Computed values

Within GW (G₀W₀@LDA), tetragonal TiCuKN₂ [P4̄m2] (ε_biax = +1% in the (001) plane, all other strains zero) is found to have a computed lowest direct band-gap energy E_dir of 2.053 eV.